Calculated properties

DD-PBE0 on HSE06 geometries run on cubic diamond (C), substitutional As dopant neighboring the C self-interstitial, q = +2, S = 1/2, approximate Cs symmetry finished: summed spin population Σρ(As) = 0.02 electrons, summed spin population Σρ(C) = 0.98 electrons